DFT (r2SCAN) gives trigonal MgCdZnO3 [P3m1] (+1% biaxial strain in the (0001) plane, other dimensions held) a lowest optical phonon at the zone centre (negative if imaginary) of 34.12 cm⁻¹.
Stillinger-Weber (force field) predicts that trigonal Zn6Te5S [P31m] has a lowest optical phonon at the zone centre (negative if imaginary) of 65.54 cm⁻¹.
rVV10 gives trigonal GeBi3SbTe7 [P3m1] a lowest optical phonon at the zone centre (negative if imaginary) of 12.99 cm⁻¹.
DFT (PBEsol) predicts that MoSi2-type Au2Al [I4/mmm] has a lowest optical phonon at the zone centre (negative if imaginary) of 91.41 cm⁻¹.
DFT (PBEsol) predicts that a sheet of RuNiCl6 (+1% biaxial strain in its plane) has a lowest optical phonon at the zone centre (negative if imaginary) of 115.0 cm⁻¹.
PBE+D3(BJ) gives Al2PAs [R3m] a lowest optical phonon at the zone centre (negative if imaginary) of 86.11 cm⁻¹.
DFT (PBEsol) gives Ag2CrO4 [Cmcm] a lowest optical phonon at the zone centre (negative if imaginary) of 30.12 cm⁻¹.
GFN1-xTB (tight binding) predicts that GeSi3 [P3m1] (-0.8% uniaxial strain along [0001]) has a lowest optical phonon at the zone centre (negative if imaginary) of 74.45 cm⁻¹.
PET-OMat-S (machine-learned potential) gives orthorhombic ordered Sn0.25Si0.75O2 [Cmmm] a lowest optical phonon at the zone centre (negative if imaginary) of 162.0 cm⁻¹.
SevenNet-l3i5 (machine-learned potential) predicts that monoclinic ZnSnN2 (zinc tin nitride) [P21/c] has a lowest optical phonon at the zone centre (negative if imaginary) of 74.43 cm⁻¹.
GFN1-xTB (tight binding) predicts that SiGe [Pmma] (+2.4% biaxial strain in the (100) plane, other dimensions held) has a lowest optical phonon at the zone centre (negative if imaginary) of 90.44 cm⁻¹.
MACE-MPA-0 (machine-learned potential) predicts that rhombohedral YGaO3 [R3c] has a lowest optical phonon at the zone centre (negative if imaginary) of 149.9 cm⁻¹.
DFT (PBEsol) predicts that hcp copper [P63/mmc] (+1% biaxial strain in the (11-20) plane) has a lowest optical phonon at the zone centre (negative if imaginary) of 103.7 cm⁻¹.
SevenNet-l3i5 (machine-learned potential) gives trigonal ordered Hg0.5Zn0.5Se [P3m1] (+2% uniaxial strain along [0001]) a lowest optical phonon at the zone centre (negative if imaginary) of 34.98 cm⁻¹.
PET-OMAD-S (machine-learned potential) predicts that trigonal Sn3S2Se [P-3m1] has a lowest optical phonon at the zone centre (negative if imaginary) of 34.49 cm⁻¹.
rigid-ion Morse (force field) predicts that Ba2SnZrO6 [P4/mmm] has a lowest optical phonon at the zone centre (negative if imaginary) of 97.11 cm⁻¹.
Stillinger-Weber (force field) gives rhombohedral Cd4Hg3SeTe6 [R3m] a lowest optical phonon at the zone centre (negative if imaginary) of 19.09 cm⁻¹.
DFT (PBEsol) predicts that orthorhombic Ga2AlAs3 [Imm2] (+1.5% biaxial strain in the (001) plane) has a lowest optical phonon at the zone centre (negative if imaginary) of 75.68 cm⁻¹.
SevenNet-0 (machine-learned potential) predicts that rhombohedral Pb2F3Cl [R3m] has a lowest optical phonon at the zone centre (negative if imaginary) of 37.43 cm⁻¹.
PET-OMat-S (machine-learned potential) gives tetragonal ordered Mg0.5Cd0.5Te [P-4m2] (-2.4% uniaxial strain along [001]) a lowest optical phonon at the zone centre (negative if imaginary) of 44.30 cm⁻¹.
revPBE predicts that tetragonal Cu2PF [P-4m2] has a lowest optical phonon at the zone centre (negative if imaginary) of -25.58 cm⁻¹.
SevenNet-l3i5 (machine-learned potential) predicts that tetragonal Y2PtZn [P4/mmm] (-0.5% biaxial strain in the (001) plane) has a lowest optical phonon at the zone centre (negative if imaginary) of 68.49 cm⁻¹.
MACE-MPA-0 (machine-learned potential) gives cubic Mg4TiSiO8 [F-43m] a lowest optical phonon at the zone centre (negative if imaginary) of 174.3 cm⁻¹.
SevenNet-0 (machine-learned potential) gives cubic Sr2TiPbO6 [Fm-3m] a lowest optical phonon at the zone centre (negative if imaginary) of -159.1 cm⁻¹.